First-principles data

Crystal & Space group & lab value & Theory & Remark & Theoretical band gap [eV] \\
\hline
rutile MgF2 & P42/mnm & band gap 12.2 eV & DFT-HSE06 & - & 9.5 \\
NdGaSb2 & I-42d & - & r2SCANh & 4f levels left out & 0.0 \\
La2SnO5 & Pnma & - & DFT-HSE06 & - & 4.5 \\
TlSb & P63mc & - & r2SCAN+rVV10 & - & 0.0 \\